{"compound": "the reaction Mo((CH3)3CN)2(N(CH3)2)2* → Mo((CH3)3CN)2(N(CH3)2)* + N(CH3)2* on Mo(110) precovered with 11.4 Si per nm²", "system": "1.75 nm² cell", "method": "harmonic transition-state theory on r2SCAN+rVV10//rev-vdW-DF2", "remark": "the same calculation in rev-vdW-DF2 missed its lab check on clean surfaces' barriers; the surface itself rearranges; may be too fast, as any rise to the separated fragments isn't counted", "log10 of the forward rate constant in s⁻¹ (200 °C)": 5.5, "log10 of the forward rate constant in s⁻¹ (300 °C)": 7.0, "log10 of the forward rate constant in s⁻¹ (400 °C)": 8.0, "log10 of the reaction probability per collision from the gas (300 °C)": 0.0}
{"compound": "SiH(CH3)3(ads) → Si(CH3)3(ads) + H(ads) on Ru(0001) at a F precoverage of 11.8 nm⁻²", "system": "supercell area of 1.02 nm²", "method": "harmonic transition-state theory on rev-vdW-DF2", "remark": "this method missed its lab check on clean surfaces' barriers; the barrier may be too high, as the path starts above the reactants' lowest state; may be too fast, as any rise to the separated fragments isn't counted", "log10 of the forward rate constant in s⁻¹ (200 °C)": 1.5, "log10 of the forward rate constant in s⁻¹ (300 °C)": 3.5, "log10 of the forward rate constant in s⁻¹ (400 °C)": 4.9}
{"compound": "the reaction Ir(Me-amd)(CO)2* → Ir(Me-amd)(CO)* + CO* on Ir(111) precovered with 6.2 CH3 per nm²", "system": "1.61 nm² cell, Me-amd: N,N'-dimethylacetamidinate", "method": "harmonic transition-state theory on rev-vdW-DF2", "remark": "this method missed its lab check on clean surfaces' barriers; may be too fast, as any rise to the separated fragments isn't counted", "log10 of the forward rate constant in s⁻¹ (200 °C)": 10.0, "log10 of the forward rate constant in s⁻¹ (300 °C)": 10.7, "log10 of the forward rate constant in s⁻¹ (400 °C)": 11.1, "log10 of the reaction probability per collision from the gas (300 °C, if the layer doesn't block it)": 0.0}
{"compound": "conversion of adsorbed Rh(CH2CHCH2)3 and adsorbed oxygen into adsorbed Rh(CH2CHCH2)2 and adsorbed CH2CH(CH2)O on Rh(100)", "method": "harmonic transition-state theory on optB88-vdW//rev-vdW-DF2", "remark": "the same calculation in rev-vdW-DF2 missed its lab check on barriers; a bond is so stretched that an adsorbate may be little more than its pieces; the barrier may be far too high, as the path may not begin at the reactant's lowest pose; the path may not begin at the reactant's pose; DFT didn't follow the whole path", "log10 of the forward rate constant in s⁻¹ (200 °C, per site at unit coverages)": 0.1, "log10 of the forward rate constant in s⁻¹ (300 °C, per site at unit coverages)": 2.2, "log10 of the forward rate constant in s⁻¹ (400 °C, per site at unit coverages)": 3.7}
{"compound": "bond-breaking step that turns adsorbed CHNH2 into adsorbed CHNH plus hydrogen adatom on Al/Ru-terminated RuAl(110)", "method": "harmonic transition-state theory on r2SCAN+rVV10//rev-vdW-DF2", "remark": "the same calculation in rev-vdW-DF2 missed its lab check on barriers; the slab's lower magnetic state isn't used", "log10 of the forward rate constant in s⁻¹ (200 °C)": 4.9, "log10 of the forward rate constant in s⁻¹ (300 °C)": 6.4, "log10 of the forward rate constant in s⁻¹ (400 °C)": 7.4, "log10 of the backward rate constant in s⁻¹ (300 °C, per site at unit coverages)": -1.8}